- monoclinic hafnia in P2₁/c, #14, substitutional N impurity at the O site, 3-fold Hf-coordinated O site, mean distance 2.08 Å, total magnetic moment 1 μB for q = +6 and 0 μB for q = +5, metastable configuration for q = +5: r2SCAN meta-GGA (remark: it has rearranged away from the named sites; an unsure charge correction; one charge would lose its carrier to a band; the host also self-traps holes; such energies were too low in their lab check) vertical excitation energy from the VBM to the defect level, initial charge state +6 1.41 eV